We ran r2SCAN+rVV10 on LiBiCdGeTe4 in Pmmm and found that its shear modulus is 30 GPa and its Young's modulus is 75 GPa.
We ran r2SCAN+rVV10 on SbSiTe4 in P-1 and found that its density is 5.39 g/cm³, its energy above competing phases is 30 meV/atom and its cohesive energy is 3.02 eV/atom.
When Sc3N in R-3m is calculated with a learned potential, harmonic, on a structure that the potential relaxed and DFT didn't, the lowest optical phonon at Γ (negative if imaginary) by a learned potential is 59 cm⁻¹, the highest phonon at Γ without the LO shift by a learned potential is 529 cm⁻¹, the lowest phonon among the waves that double the cell (negative if imaginary) by a learned potential is 30 cm⁻¹, the most imaginary phonon (negative, or 0 if there is none) by a learned potential is 0 cm⁻¹, the top of the phonon spectrum by a learned potential is 565 cm⁻¹ and the mean phonon frequency by a learned potential is 278 cm⁻¹.
We ran r²SCAN on Zr2Fe17 in P63/mmc and found that its shear modulus is 73 GPa and its Young's modulus is 190 GPa.